DFT results

Crystal; Space group; Theory; Spin moment of lutetium [μ_B]; Spin moment of cobalt [μ_B]
LuCo3; R-3m; HSE06+D3; 0.34; 2.05